First-principles data

r2SCAN meta-GGA run on Ga2Al3P3As2 (space group R3m), +1% biaxial strain in the (0001) plane finished: E_strained − E_unstrained = 2.499 meV/atom, ⟨σ∥⟩ (tension positive) = 1.844 GPa
PET-MAD-S 1.6+D3(BJ) (machine-learned potential) run on CdHg₃O₄ (space group #6), under biaxial strain of -1% in the (010) plane finished: E_strained − E_unstrained = 1.760 meV/atom, ⟨σ∥⟩ (tension positive) = -1.834 GPa
r2SCAN meta-GGA run on cubic BAs (space group F-43m), -1% uniaxial strain along [001] finished: E_strained − E_unstrained = 1.161 meV/atom, tension-positive uniaxial stress = -2.639 GPa
SCAN run on SnSi3 (space group P-4m2), -3% uniaxial strain along [100] finished: E_strained − E_unstrained = 9.623 meV/atom, tension-positive uniaxial stress = -4.441 GPa
r2SCAN+rVV10 run on Ba4Zr3PbO12 (space group Im-3m), +0.8% uniaxial strain along [111] finished: E_strained − E_unstrained = 0.640 meV/atom, tension-positive uniaxial stress = 1.716 GPa
BEEF-vdW run on zinc-blende HgSe, under biaxial strain of +2% in the (110) plane finished: E_strained − E_unstrained = 4.430 meV/atom, ⟨σ∥⟩ (tension positive) = 1.132 GPa
BEEF-vdW run on Mg₂CdZn₂O₅ (space group #166), uniaxial ε_[11̄00] = +1.5%, ε⊥ = 0 finished: E_strained − E_unstrained = 1.626 meV/atom, tension-positive uniaxial stress = 3.571 GPa
r2SCAN meta-GGA run on wolframite InTaO₄, under biaxial strain of -1% in the (001) plane finished: E_strained − E_unstrained = 2.347 meV/atom, ⟨σ∥⟩ (tension positive) = -3.150 GPa
DFT (PBEsol) run on 2H-SiC, under biaxial strain of -0.75% in the (112̄0) plane finished: E_strained − E_unstrained = 2.373 meV/atom, ⟨σ∥⟩ (tension positive) = -4.221 GPa
PET-OMat-S (machine-learned potential) run on Hg₂SeTe (space group #160), under biaxial strain of +1.5% in the (112̄0) plane finished: E_strained − E_unstrained = 3.061 meV/atom, ⟨σ∥⟩ (tension positive) = 0.940 GPa
MEAM (force field) run on L12 TiPd₃, ε_biax = +2% in the (001) plane, all other strains zero finished: E_strained − E_unstrained = 13.20 meV/atom, ⟨σ∥⟩ (tension positive) = 6.715 GPa
r2SCAN meta-GGA run on KAg2SbSe4 (space group I-42m), +1% biaxial strain in the (100) plane, other dimensions held finished: E_strained − E_unstrained = 1.028 meV/atom, ⟨σ∥⟩ (tension positive) = 0.588 GPa
rigid-ion Morse (force field) run on MgAl₂O₄ spinel (space group #227), -1.5% [111] uniaxial strain finished: E_strained − E_unstrained = 2.007 meV/atom, tension-positive uniaxial stress = -4.539 GPa
PET-OMat-S (machine-learned potential) run on MgZrIrIn (space group #216), under biaxial strain of -1.5% in the (001) plane finished: E_strained − E_unstrained = 2.800 meV/atom, ⟨σ∥⟩ (tension positive) = -1.578 GPa
SG4 run on Cd₂Hg₂ZnSe₅ (space group #8), under biaxial strain of +1.5% in the (001) plane finished: E_strained − E_unstrained = 2.025 meV/atom, ⟨σ∥⟩ (tension positive) = 0.844 GPa
r2SCAN+D4 run on Zn₂GaAl₃O₈ (space group #166), under biaxial strain of +2.4% in the (0001) plane finished: E_strained − E_unstrained = 14.42 meV/atom, ⟨σ∥⟩ (tension positive) = 9.744 GPa